Task: estimate the DFT-r2SCAN result for neutral O$_{\mathrm{i}}$ in ordered In$_{0.625}$Al$_{0.375}$As$_{0.5}$Sb$_{0.5}$ (space group R3m, No. 160) (supercell size: 48 atoms, reference: pure elements).
Answer: formation energy E$_f$ -1.04 eV

Task: estimate the DFT-HSE06 result for neutral V$_{\mathrm{Si}}$ (site 2 of 3) in Fe$_8$Mn$_3$Si$_5$ (space group Pm-3m, No. 221) (simulation box of 32 atoms).
Answer: electronic DOS in a window of about ±0.4 eV centered on the Fermi energy 0.378 states/eV per atom, near-E$_F$ spin polarization -27.72 %, total spin moment m$_s$ of the cell 51.9 μB and maximum site-projected spin moment 3.190 μB

Task: estimate the r²SCAN+rVV10 result for Au$_{\mathrm{Fe}}$ in austenite (elemental iron) (substitution level 1/27).
Answer: electronic DOS in a window of about ±0.4 eV centered on the Fermi energy 0.862 states/eV per atom, near-E$_F$ spin polarization -68.05 %, total spin moment m$_s$ of the cell 73.98 μB and maximum site-projected spin moment 2.954 μB

Q: What does DFT-HSE06 give for the (11-20) CoGe$_2$Sr surface (space group R-3m, No. 166) (8.0 Å thick layer) (remark: doubtful: it includes the strain energy of another functional's geometry)?
A: The surface energy is 0.72 J/m^2.

Q: What does DFT-HSE06 give for neutral Ni$_{\mathrm{Si}}$ in NiSi$_3$Y$_2$ (space group P6/mmm, No. 191) (supercell size: 24 atoms, reference: pure elements) (remark: doubtful: it includes the strain energy of another functional's geometry)?
A: The formation energy E$_f$ is 1.29 eV.

Task: estimate the DFT-HSE06 result for Zr3Ti3Sn2Si (space group P-62m).
Answer: electronic DOS in a window of about ±0.4 eV centered on the Fermi energy 0.334 states/eV per atom

Q: What does MACE-MPA-0 (machine-learned potential) give for Ga$_2$Nb$_2$Ti (space group P4/mbm, No. 127)?
A: The frequency of the lowest Γ-point optical mode (negative values denote imaginary frequencies) is 91.31 cm^-1.

Q: What does rev-vdW-DF2 give for W$_{\mathrm{Pt}}$ (site 1 of 2) in D0c AlPt$_3$ (substitution level 1/24) (remark: doubtful: it includes the strain energy of another functional's geometry)?
A: The substitutional energy is 1.23 eV.

Q: What does DFT-HSE06 give for CoPtAl2 (space group P21)?
A: The volume is 13.7 Å3/atom.

Q: What does DFT-HSE06 give for the (110) Ba$_2$CuZn surface (space group Amm2, No. 38) (9.8 Å thick layer)?
A: The workfunction is 2.39 eV.

Task: estimate the AK13 result for RbSbSr (space group P4/nmm, No. 129) (remark: doubtful).
Answer: m$_e$* 1.54 m_0

Task: estimate the GAM result for the (010) copper germanium telluride surface (space group Imm2, No. 44) (18.8 Å thick layer) (remark: doubtful: it includes the strain energy of another functional's geometry).
Answer: surface energy 0.17 J/m^2